First-principles data

- Cr8Ta3V (space group P3m1): r²SCAN formation energy 0.12 eV per atom
- CoHfS3Tl (space group P21/m): r²SCAN formation energy -1.12 eV per atom
- CuF6Pu (space group P-1): r²SCAN formation energy -3.06 eV per atom
- Ba8Sc (space group I4/mmm): r²SCAN formation energy 0.12 eV per atom
- Au4Pd4Sn (space group I4/mmm): r²SCAN formation energy -0.18 eV per atom
- Cu3La2MgZn4 (space group P-4m2): r²SCAN formation energy -0.23 eV per atom
- AuBi3O6 (space group Cmc21): r²SCAN formation energy -0.99 eV per atom
- Cd2PdSr (space group Cmcm): r²SCAN formation energy -0.52 eV per atom
- Al3BNb5 (space group P63/mcm): r²SCAN formation energy -0.47 eV per atom
- Al3CaY5 (space group P63/mcm): r²SCAN formation energy -0.31 eV per atom
- Sc6GeTe2 (space group Pnma): r²SCAN formation energy -0.90 eV per atom
- Ag2Cl5In (space group Cm): r²SCAN+rVV10 formation energy -0.98 eV per atom
- B2Cr2Rh (space group Immm): r²SCAN formation energy -0.26 eV per atom
- KLu(C2O4)2·4H2O (space group I41/a): r²SCAN+rVV10 formation energy -1.52 eV per atom
- Sr2AgZn5 (space group Cmcm): r²SCAN formation energy -0.23 eV per atom
- Bi3La10Te3 (space group P-62m): r²SCAN+rVV10 formation energy -1.18 eV per atom
- BaMnPbSe3 (space group Cmcm): r²SCAN+rVV10 formation energy -1.30 eV per atom
- BaCuFeO5Y (space group P4mm): r²SCAN+U formation energy -2.49 eV per atom
- Pd8SbSe2 (space group C2/m): r²SCAN formation energy -0.26 eV per atom
- LiLa5Si4ON10 (space group P1): r²SCAN formation energy -1.71 eV per atom
- MnRh4CuGa2 (space group P4/mmm): r²SCAN formation energy -0.55 eV per atom
- BaBr4Pb (space group P4/mmm): r²SCAN+rVV10 formation energy -1.76 eV per atom
- Y5Rh2Bi (space group I4/mcm): r²SCAN formation energy -0.77 eV per atom
- FeMg14O16V (space group P4/mmm): r²SCAN+U formation energy -2.88 eV per atom